Calculated properties

1. KCuH$_2$Te$_2$ (space group No. 6): r²SCANh computed smallest direct gap 1.835 eV
2. Ge2SiC (space group Pmm2), at 2.5 GPa: GFN1-xTB (tight binding) volume 17.5 Å³ per atom
3. RuCoIrPtSi$_8$ (space group No. 25), +2.4% biaxial strain in the (001) plane: PBEsol longest distance from Pt to its first shell of neighbours 2.554 Å
4. ordered CuS$_{0.5}$Se$_{0.5}$ (space group No. 156), -1.5% biaxial strain in the (0001) plane: LDA computed band gap 0.00 eV